Simulation summary

crystal; symmetry; functional; result
Cs2CeCuF6; #225; r2SCAN+U; "density 5.12 g/cc; energy above the lowest-energy combination of other phases 153 meV atom⁻¹"
Na2MoO3; #12; DFT-r2SCAN; volume 11.6 Å³ per atom
TaV4SnC3; #31; DFT-PBE; volume 12.2 Å³ per atom
KEuMn2O6; #123; DFT-r2SCAN; E_form -2.29 eV per atom